Calculated properties

compound; space group; case; method; density of states within about 0.4 eV of the Fermi energy [states/eV per atom]
NbSi3C4; P3m1; N substitutional on C (NC) (site 2 of 4), sublattice concentration 1/16; PBE; 0.268
SnSi4Ge4C; Cm; -; r2SCAN; 0.082
WTiO4; Imm2; Sc substitutional on Ti (ScTi), sublattice concentration 1/4; PBEsol; 0.292
ThIr3B2; P6/mmm; -; optB88-vdW; 0.375
Ta5SbAs3; Cm; -; revPBE; 0.351
HfTi5N6; C2/m; -; r2SCAN; 0.391
TaTi3Si4; Pmmm; As substitutional on Si (AsSi) (site 2 of 2), with 12.5% arsenic; PBE; 0.577
CuSnO2; P4/nmm; Li substitutional on Cu (LiCu), with 12.5% lithium; PBEsol; 0.314
PtNi2Cu2Al5; P3m1; neutral Ni self-interstitial (Ni_i), periodic cell with 30 atoms; LDA; 0.328
TiPt3Si4; Pm; Ga substituting for Si (site 1 of 4), 1 in 16; PBE; 0.504
nickel trialuminide (NiAl3); P-6m2; Cu substitutional on Ni (CuNi), with 25% copper; revPBE; 0.419
TaMoS2Se2; P-6m2; Cl substituting for S, 1 in 8; r2SCAN+D3(BJ); 0.280
Nb2CS2; -; sheet; vdW-DF-cx; 0.279
copper gallium sulfide (CuGaS2); Pmn2_1; neutral vacant Cu site (VCu), periodic cell with 32 atoms; r2SCAN; 0.120
Ta2SiGe; Pmm2; neutral Ta-on-Ge antisite, 32-atom cell; PBEsol; 0.440
PtNiCuAl3; R3m; Pb substituting for Pt, 14.3% Pb; PBEsol; 0.498